First-principles data

[DFT (PBEsol)] ScGa2In3N6 (space group Cm): average electron effective mass = 0.13 m_e
[GLLB-SC] K3Sb (space group P63/mmc), at 2 GPa: average electron effective mass = 0.27 m_e
[rSCAN] ScYAl2O6 (space group Fm-3m): average electron effective mass = 0.71 m_e
[DFT (LDA)] 1T-HfS2 (space group P-3m1): average electron effective mass = 0.51 m_e
[DFT (r2SCAN)] HfZrSn2S8, two-dimensional structure: average electron effective mass = 0.80 m_e
[DFT (PBE)] NaLiB2O4 (space group I-4), uniaxial strain ε = -2.4% along [110]: average electron effective mass = 0.65 m_e
[rev-vdW-DF2] PbTe (space group Cmcm): average electron effective mass = 0.19 m_e [experiment: PbTe (halite, Fm-3m): electron mass = 0.21 m_e (density-of-states)]
[DFT (PBEsol)] Ba3SrZr2O8 (space group Amm2), +3% strain along [001], no Poisson relaxation (remark: doubtful): average electron effective mass = 0.53 m_e